Calculated properties

crystal & space group & system & functional & remark & result \\
\hline
Mo-W-Co compound MoWCo$_{4}$ & F$\bar{4}$3m & - & r2SCAN meta-GGA & - & D(E) averaged from about 0.4 eV below to about 0.4 eV above E$_{F}$ 1.059 states/eV per atom; degree of spin polarisation around E$_{F}$ -23.76 %; maximum spin magnetic moment on a single atom 1.735 μB \\
Si5Ge3 & P-43m & - & DFT (PBEsol) & doubtful: it includes the strain energy of another functional's geometry & alloy formation energy referenced to the Fd$\bar{3}$m phases of germanium and silicon 13.59 meV/atom \\
vanadium boride (V$_{3}$B$_{2}$) & P4/mbm & (100) surface plane, 5.7 Å film & DFT-LDA & - & electron work function 4.44 eV \\
Cd$_{5}$S$_{3}$Se$_{2}$ & Cm & - & DFT (PBE) & - & lattice constant a 14.15 angstrom; b-axis length 4.266 angstrom; lattice parameter c 10.45 angstrom; mass density 4.939 g/cm^3; nearest-neighbor distance averaged over all atoms 2.589 angstrom; ∠(a, c) of the conventional cell 119.6 degrees \\
hafnium zirconium niobium telluride (HfZrNbTe$_{6}$) & - & point defect Br$_{Te}$ (next to 1 Hf and 2 Zr) in a sheet, 1 in 18 & PET-OMat-S (machine-learned potential) & - & substitution energy E$_{sub}$ -0.91 eV \\
yttrium gallium selenide (YGaSe$_{3}$) & P3m1 & neutral point defect v$_{Se}$ (next to 3 Ga), 35-atom cell & MS2 & - & calculated largest spacing between adjacent energy levels near the Fermi level 0.667 eV; calculated energy gap between occupied and unoccupied states 0.667 eV \\
tantalum niobium vanadium carbide (TaNb$_{3}$V$_{2}$C$_{6}$) & C2/m & - & DFT (PBEsol) & - & lattice constant a 10.18 angstrom; b-axis length 3.084 angstrom; lattice parameter c 8.701 angstrom; mass density 8.511 g/cm^3; nearest-neighbor distance averaged over all atoms 2.136 angstrom; ∠(a, c) of the conventional cell 115.1 degrees \\
zinc-blende CdTe & F-43m & neutral O interstitial, 32-atom cell, Cd-rich & SevenNet-l3i5 (machine-learned potential) & - & ΔE$_{f}$ -0.20 eV \\
NbMo2 & P-3m1 & - & PET-OMAD-S (machine-learned potential) & - & formation energy from the elements -0.07 eV/atom \\
ZnGeP$_{2}$ & P$\bar{4}$m2 & neutral point defect Zn$_{Ge}$, 32-atom cell, from the pure elements & DFT (PBEsol) & - & ΔE$_{f}$ 0.72 eV \\
SnPb$_{2}$Ge$_{8}$Si$_{3}$ & Cm & - & r2SCAN meta-GGA & doubtful & D(E) averaged from about 0.4 eV below to about 0.4 eV above E$_{F}$ 0.096 states/eV per atom \\
Rb-K-Ba compound RbKBa$_{6}$ & P$\bar{6}$m2 & neutral point defect v$_{Ba}$ (site 2 of 2), 24-atom cell, from the pure elements & r2SCAN+SOC & doubtful: it includes the strain energy of another functional's geometry & ΔE$_{f}$ 0.79 eV \\
cubic perovskite CsCdF₃ & - & - & PET-MAD-S 1.6 (machine-learned potential) & - & atomic volume 17.9 Å3/atom \\
(100) Ga$_{5}$NP$_{3}$As surface & Imm2 & 5.6 Å film & r2SCAN+D4 & doubtful: the gap is so narrow that the bands may be crossed or inverted & calculated energy band gap 0.07 eV \\
W3MoS6Se2 & Cm & neutral S vacancy (site 5 of 6), 36-atom cell, from the pure elements & PET-OMAD-S+D3(BJ) (machine-learned potential) & - & ΔE$_{f}$ 3.52 eV \\
SnPb$_{2}$SiCGe$_{3}$ & Amm2 & - & DFT (PBEsol) & - & lattice constant a 3.991 angstrom; b-axis length 8.291 angstrom; lattice parameter c 11.86 angstrom; mass density 6.697 g/cm^3; nearest-neighbor distance averaged over all atoms 2.350 angstrom; shortest interatomic contact 2.310 angstrom \\
(110) L10 NiFe surface & P4/mmm & 10.5 Å film & r2SCAN meta-GGA & doubtful: it includes the strain energy of another functional's geometry & surface formation energy 2.58 J m⁻² \\
Pd2SiGe & Pmc21 & (010) surface, 18.5 Å film & r2SCAN meta-GGA & - & D(E) averaged from about 0.2 eV below to about 0.2 eV above E$_{F}$ 0.351 states/eV per atom \\
BiSb$_{3}$Se$_{2}$Te$_{4}$ & Cm & - & DFT-LDA & doubtful: it includes the strain energy of another functional's geometry & formation energy from the elements -0.13 eV/atom \\
L10 PdPt & P4/mmm & neutral Pt vacancy, 32-atom cell, Pd-rich & DFT (PBE) & - & ΔE$_{f}$ 1.22 eV \\
β-HgS & F-43m & As substituting for S, 1 in 16 & DFT (PBE) & - & calculated energy gap between occupied and unoccupied states 0.000 eV \\
(010) MoPt2-type VPt$_{2}$ surface & Immm & 7.6 Å film & SevenNet-l3i5 (machine-learned potential) & - & surface formation energy 1.99 J m⁻² \\
half-Heusler ScNiSb & - & neutral point defect Sc$_{i}$, 24-atom cell & r2SCAN meta-GGA & doubtful: the moment doesn't fit the electron count, so bands are partly filled on this k-mesh & total spin magnetic moment of the cell 1.725 μB; maximum spin magnetic moment on a single atom 0.438 μB \\
In3AsSb2 & P-3m1 & (10-10) surface, 14.2 Å film & DFT (PBEsol) & - & surface formation energy 0.58 J m⁻² \\
K2MnF4 & I4/mmm & (001) surface, 19.7 Å film & DFT (PBEsol) & - & net magnetic moment μ 0.71 μB per atom \\
GeSi5N8 & Pm & neutral Si-on-N antisite (site 8 of 8), 28-atom cell & r2SCAN meta-GGA & - & average outward displacement of the defect's nearest neighbors 0.263 angstrom; greatest distance moved by any host atom 0.462 angstrom \\
(100) CdHfAs$_{2}$O$_{8}$ surface & I$\bar{4}$m2 & 10.3 Å film & DFT (PBEsol) & - & ionization potential (IP) 7.48 eV \\
(11$\bar{2}$0) CdZnSeTe surface & R3m & 19.7 Å film & HSE06@PBE & - & ionization potential (IP) 5.90 eV \\
Hg$_{5}$ZnSe$_{3}$Te$_{3}$ & Cm & - & Stillinger-Weber (force field) & - & Debye temperature Θ$_{D}$ from the average sound velocity 161.8 K \\
magnesium zinc oxide (Mg$_{3}$Zn$_{2}$O$_{5}$) & C2/m & point defect Cu$_{Zn}$, 1 in 6 & DFT (PBE) & - & total spin magnetic moment of the cell 1 μB; maximum spin magnetic moment on a single atom 0.699 μB \\
K$_{2}$H$_{4}$PN & Pm & - & DFT (PBEsol) & - & calculated energy band gap 2.01 eV \\
gold copper antimonide (AuCuSb) & Pmm2 & neutral point defect v$_{Sb}$ (next to 6 Au and 3 Cu), 24-atom cell & DFT (PBE) & - & D(E) averaged from about 0.4 eV below to about 0.4 eV above E$_{F}$ 0.314 states/eV per atom \\